Computed values

an O vacancy complexed with 2 H near the Al2O3/As-terminated In0.5Ga0.5As(001) heterointerface (1.0 Å into the amorphous Al2O3 from interface 1, the upper As-terminated (001) face of In0.5Ga0.5As against Al2O3) was studied in HISS (remark: one site in one model; one charge is only metastable; the glass itself may hold the carrier; includes a wider rearrangement of the stack; the same calculation in HSE06 missed its lab check), where its trap energy E_T − E_V for the 0/-1 transition, with respect to the In0.5Ga0.5As valence band equals 1.47 eV and its trap energy E_T − E_V for the 0/-2 transition, with respect to the In0.5Ga0.5As valence band equals 0.96 eV.